DFT results

| Compound | Space group | Theory | Remark | Result |
|---|---|---|---|---|
| hexagonal dinickel phosphide | - | optB88-vdW//rev-vdW-DF2 | not checked against measurements | formation free energy at 200 °C with harmonic phonons, referenced to solid Ni and black phosphorus -0.442 eV/atom; formation free energy at 300 °C with harmonic phonons, referenced to solid Ni and black phosphorus -0.445 eV/atom; formation free energy at 400 °C with harmonic phonons, referenced to solid Ni and black phosphorus -0.448 eV/atom |
| heptascandium decachloride | C2/m | r²SCAN+rVV10//rev-vdW-DF2 | not checked against measurements; has imaginary modes; open d shells are described poorly without a U; counts from a magnetic state of an element, which rev-vdW-DF2 finds nonmagnetic | Gibbs free energy of formation at 200 °C from solid Sc and Cl2 gas at 1 bar (harmonic approximation) -1.800 eV/atom; Gibbs free energy of formation at 300 °C from solid Sc and Cl2 gas at 1 bar (harmonic approximation) -1.753 eV/atom; Gibbs free energy of formation at 400 °C from solid Sc and Cl2 gas at 1 bar (harmonic approximation) -1.707 eV/atom |
| α-aluminum hydride | - | r²SCAN+rVV10//rev-vdW-DF2 | not checked against measurements | Gibbs free energy of formation at 200 °C from solid Al and H2 gas at 1 bar (harmonic approximation) 0.186 eV/atom; Gibbs free energy of formation at 300 °C from solid Al and H2 gas at 1 bar (harmonic approximation) 0.239 eV/atom; Gibbs free energy of formation at 400 °C from solid Al and H2 gas at 1 bar (harmonic approximation) 0.291 eV/atom |
| iridium(III) bromide | C2/m | r²SCAN+rVV10//rev-vdW-DF2 | not checked against measurements; has imaginary modes | Gibbs free energy of formation at 200 °C from solid Ir and Br2 gas at 1 bar (harmonic approximation) -0.297 eV/atom; Gibbs free energy of formation at 300 °C from solid Ir and Br2 gas at 1 bar (harmonic approximation) -0.234 eV/atom; Gibbs free energy of formation at 400 °C from solid Ir and Br2 gas at 1 bar (harmonic approximation) -0.171 eV/atom |
| B6C | Cmcm | optB88-vdW//rev-vdW-DF2 | not checked against measurements | ΔfG at T = 200 °C within the harmonic approximation -0.064 eV/atom; ΔfG at T = 300 °C within the harmonic approximation -0.064 eV/atom; ΔfG at T = 400 °C within the harmonic approximation -0.065 eV/atom |
| α-AlF3 | R-3c | RPBE//rev-vdW-DF2 | not checked against measurements | Gibbs free energy of formation at 200 °C from solid Al and F2 gas at 1 bar (harmonic approximation) -3.029 eV/atom; Gibbs free energy of formation at 300 °C from solid Al and F2 gas at 1 bar (harmonic approximation) -2.963 eV/atom; Gibbs free energy of formation at 400 °C from solid Al and F2 gas at 1 bar (harmonic approximation) -2.897 eV/atom |
| C15 Al2Sc | Fd-3m | RPBE//rev-vdW-DF2 | not checked against measurements | ΔfG at T = 200 °C within the harmonic approximation -0.455 eV/atom; ΔfG at T = 300 °C within the harmonic approximation -0.450 eV/atom; ΔfG at T = 400 °C within the harmonic approximation -0.445 eV/atom |
| zinc diphosphide | P4_12_12 | rev-vdW-DF2 | not checked against measurements | formation free energy at 200 °C with harmonic phonons, referenced to solid Zn and black phosphorus -0.227 eV/atom; formation free energy at 300 °C with harmonic phonons, referenced to solid Zn and black phosphorus -0.222 eV/atom; formation free energy at 400 °C with harmonic phonons, referenced to solid Zn and black phosphorus -0.217 eV/atom |
| boron subphosphide | R-3m | RPBE//rev-vdW-DF2 | not checked against measurements | harmonic Gibbs free energy of formation at 200 °C from α-boron and black phosphorus -0.284 eV/atom; harmonic Gibbs free energy of formation at 300 °C from α-boron and black phosphorus -0.282 eV/atom; harmonic Gibbs free energy of formation at 400 °C from α-boron and black phosphorus -0.280 eV/atom |
| pyrite-type nickel diphosphide | - | r²SCAN+rVV10//rev-vdW-DF2 | not checked against measurements | formation free energy at 200 °C with harmonic phonons, referenced to solid Ni and black phosphorus -0.420 eV/atom; formation free energy at 300 °C with harmonic phonons, referenced to solid Ni and black phosphorus -0.414 eV/atom; formation free energy at 400 °C with harmonic phonons, referenced to solid Ni and black phosphorus -0.409 eV/atom |
| zinc-blende CuCl | F-43m | optB88-vdW//rev-vdW-DF2 | not checked against measurements; has imaginary modes | Gibbs free energy of formation at 200 °C from solid Cu and Cl2 gas at 1 bar (harmonic approximation) -0.421 eV/atom; Gibbs free energy of formation at 300 °C from solid Cu and Cl2 gas at 1 bar (harmonic approximation) -0.394 eV/atom; Gibbs free energy of formation at 400 °C from solid Cu and Cl2 gas at 1 bar (harmonic approximation) -0.368 eV/atom |
| niobium diphosphide | C2/m | RPBE//rev-vdW-DF2 | not checked against measurements | formation free energy at 200 °C with harmonic phonons, referenced to solid Nb and black phosphorus -0.670 eV/atom; formation free energy at 300 °C with harmonic phonons, referenced to solid Nb and black phosphorus -0.664 eV/atom; formation free energy at 400 °C with harmonic phonons, referenced to solid Nb and black phosphorus -0.657 eV/atom |